{"compound": "Sb3AsSe8", "space_group": "Cm, monoclinic", "method": "r2SCAN+D3(BJ)", "mean nearest-neighbour (NN) distance of arsenic for a coordination number of 5 [Å]": 2.690, "mean nearest-neighbour (NN) distance of antimony for a coordination number of 5 [Å]": 2.814}
{"compound": "ordered FeCoPd2As1.5P0.5", "space_group": "Fmm2, orthorhombic", "method": "r2SCAN meta-GGA", "mean nearest-neighbour (NN) distance of arsenic for a coordination number of 5 [Å]": 2.319}